Computed values

formula; space group; case; functional; volume [A^3/atom]
orthorhombic Ag7Sn; Fmmm, No. 69; -; r2SCAN; 18.0
BaAuP; P-6m2; +1.5% uniaxial strain along [0001]; PBEsol; 25.1